HSE03 gives Ag3ZnAl6 (space group P-3m1) a calculated electronic band gap of 0.00 eV.
HSE06 predicts that a neutral Li interstitial in Sc2PAs (space group R-3m) (28-atom cell) has a DOS within ~0.4 eV of E_F of 0.113 states/eV per atom.
r²SCAN predicts that Mg3 Pd2 Pt1 Y3(10-10) surface (space group P-62m, #189) (19.0 Å film) has a DOS within ~0.2 eV of E_F of 0.743 states/eV per atom.
r2SCAN-L gives a neutral U vacancy in U2Ir2Sn (space group P4/mbm) (30-atom cell) a DOS within ~0.4 eV of E_F of 1.369 states/eV per atom, a spin polarisation in the vicinity of the Fermi level of 46.98 %, a net spin magnetic moment per cell of 17.27 Bohr magnetons and a highest spin moment of any atom of 1.797 Bohr magnetons.
HSE06 gives Pd6 Pt2 V1 (space group Fmmm, #69) a DOS within ~0.4 eV of E_F of 0.700 states/eV per atom.
PBEsol gives B3 Ca1 Co4 Ga1 Sr1 (space group C2, #5) a DOS within ~0.4 eV of E_F of 0.342 states/eV per atom.
PET-OMAD-S (machine-learned potential) predicts that Zr4Ag4Si3Ge5 (space group I4mm) has a transverse acoustic velocity v_T in polycrystalline form of 2.934 km s⁻¹ and a Debye temperature from elastic constants of 376.7 K.
r2SCAN+SOC gives a neutral v_Pt center (next to 5 Al and 3 Ni) in Al3 Ni1 Pt2 (space group R3m, #160) (24-atom cell, from the pure elements) (remark: doubtful: it includes the strain energy of another functional's geometry) an E_f of 3.08 eV.
r²SCAN predicts that Ag2 Sr1 Zn1(11-20) surface (space group R3m, #160) (6.8 Å film) (remark: doubtful: the cells may differ in a second way, such as a distortion that only some of them made, so their differences needn't come from the stated change) has a surface energy γ of 0.75 J m-2.
r²SCAN predicts that As1 N1 Zr2 (space group P4/mmm, #123) (remark: doubtful: the cell and its end members may not have kept one structure) has a formation energy referenced to the Fm-3m phases of ZrN and ZrAs of 579.9 meV/atom.
BEEF-vdW gives a Sb_Mn center in L21 MnCo2Ge (1 in 8) (remark: doubtful: it includes the strain energy of another functional's geometry) a substitution energy of 2.17 eV.
PBEsol predicts that a neutral Ga vacancy (site 1 of 3) in Ba4Ga3Ge (space group Pmm2) (32-atom cell, from the pure elements) has an E_f of 1.15 eV.
LDA predicts that a Sc_Ta center (next to 3 Au, 1 Ta and 12 V) in Au1 Ta3 V8 (space group P3m1, #156) (16.7% Sc) has a DOS within ~0.4 eV of E_F of 1.072 states/eV per atom.
PBEsol predicts that a (110)-oriented slab of Cr1 Cs2 F6 (about 13 Å thick, with Cl for the outermost F) has a net spin moment of 0.22 Bohr magnetons per atom.
r2SCAN+rVV10 gives Co1 Mo1 Rh2(100) surface (space group I4/mmm, #139) (5.6 Å film) a net spin moment of 0.61 Bohr magnetons per atom.
PBEsol gives Al4 Ir1 Ni2 Rh1(110) surface (space group P4/mmm, #123) (6.2 Å film) a surface energy γ of 1.92 J m-2.